| compound | symmetry | theory | electronic density of states near the Fermi level (within about 0.2 eV) [states/eV per atom] | average Fermi velocity [10⁵ m/s] | spin polarisation near the Fermi level [%] | maximum site-projected spin moment [μ_B] |
|---|---|---|---|---|---|---|
| FeCoPd | I4mm, tetragonal | AM05 | 0.883 | 2.815 | -67.02 | 2.895 |